formula; symmetry; functional; remark; formation energy referenced to the P-3m1 phases of SrMgAg₂Si₂ and SrMgZn₂Si₂ [meV/atom]
Sr2Mg2ZnAg3Si4; Cm; HISS; doubtful: it includes the strain energy of another functional's geometry; 6.022
SrMgZnAgSi₂; No. 8; PET-MAD-S 1.6 (machine-learned potential); -; 1.413